Calculated properties

HSE06 ΔSCF on r2SCAN+rVV10 geometries gives a C atom (bonded to 3 H and Al; one of 2 alike) of intact adsorbed AlMe3 on dried amorphous SiO2 substrate with exposed, strained silicon sites and 1.4 × 10¹⁴ free OH groups per cm² (at a coverage of 0.69/nm²) (remark: its lab check passed, but had no case like this; one small patch, and a learned potential made the glass; the surface is metastable, as it has a lower form; partly dissociated, with a bond stretched by over 18%; at best metastable, as a reacted form is lower) a binding energy E_b of the carbon 1s level with respect to the vacuum level of the surface without adsorbates (calibrated to one measured line) of 289.72 eV.